crystal, system, functional, remark, average segregation energy per solute atom relative to the most stable site in bulk RuAl (negative if bound) [eV]
N-doped asymmetric Σ75 (3 -4 0)/(2 -11 10) grain boundary (52.2°) in CsCl-type RuAl, "lowest configuration found in the search, areal density 3.0 solute atoms/nm²", r²SCAN, not checked against measurements; the solute changed the boundary's structure; a lower structure may exist, -0.72